Calculated properties

## cubic trinickel silicide(111) surface [#221], 10.1 Å thick film
PBEsol results
computed energy gap: 0.00 eV
expt.: bulk Ni3Si (Pm-3m): band gap 0 eV (metallic, no gap)

## CdI2-type hafnium disulfide, sheet, N = 5 layers
PBEsol results
IP: 6.37 eV

## GaAl3O6 [R3], Sn substituting for Al (site 1 of 3), 1 in 12
PBE results
remark: doubtful: it includes the strain energy of another functional's geometry
substitution energy E_sub: 7.01 eV

## MgAl4 [P-1], (010) surface, 14.1 Å film
LDA results
remark: doubtful: it includes the strain energy of another functional's geometry
E_surf: 1.03 J m-2

## MgO [I4/mmm], P substituting for O, under -1.2% of biaxial strain in the (001) plane, 1 in 16
PBE results
a-axis length: 2.967 Å
unit cell dimension c: 4.468 Å
⟨d_NN⟩ (dopant site, 6-fold coordination): 2.318 Å
relative variation of the volume per atom: 4.348 %

## trigonal CN2Zr3(10-10) surface [#164], 8.5 Å thick film
PBEsol results
E_surf: 2.95 J m-2

## In2TeSe [Pmn21]
r2SCAN+D3(BJ) results
mean atomic volume: 32.9 Å³/atom

## tetragonal GeSi5(100) surface [#119], 3.9-Å-thick slab passivated with hydrogen
PBEsol results
z_max − z_min of the non-H nuclei in the slab: 1.945 Å
minimum interatomic distance excluding H atoms: 2.341 Å

## Al2B4P3N3 [C2]
PBEsol results
mean atomic volume: 10.4 Å³/atom

## face-centered cubic cobalt(110) surface, 3.7 Å thick film
LDA results
E_vac − E_F: 4.70 eV
expt.: Co (fcc, Fm-3m): work function 5 eV

## triclinic GeSi2 [#1]
HSE06@PBE results
computed widest band gap in the vicinity of the Fermi level: 1.081 eV
computed highest occupied to lowest unoccupied eigenvalue gap: 1.081 eV

## trigonal ordered MoS1.5Te0.5 [#156], neutral oxygen interstitial, 24-atom cell, μ_i = μ_i(pure element)
PBEsol results
remark: doubtful: it includes the strain energy of another functional's geometry
formation energy E_f: 1.38 eV